DFT results

With PBEsol, we obtain for HfMoCSi (space group R3m) an atomic volume of 14 A^3/atom.